At the r2SCAN level, a hydroxyl's H at interstitial H (charge +1) in InGaZnO4 in a low-density amorphous state at 4.75 g/cm³ (remark: such values missed their lab check, which had only other elements; a learned potential made the glass; some sites aren't minima in HSE06; some sites include a lasting rearrangement of the glass) shows an arithmetic mean of the ²H C_Q magnitudes at 32 sites of 0.254 MHz, a smallest absolute ²H quadrupole coupling constant C_Q among 32 sites of 0.116 MHz, a ²H quadrupole coupling e²qQ/h (C_Q), largest magnitude among 32 sites of 0.312 MHz, a ²H C_Q magnitude std. dev. (1σ, 32 sites) of 0.049 MHz, an absolute ²H quadrupole coupling constant C_Q, averaged over the 4 sites where the attached O is coordinated by 1 Ga and 1 Zn of 0.243 MHz and a size of the quadrupole coupling C_Q of ²H (mean over the 4 sites where its O is bonded to 2 In) of 0.288 MHz.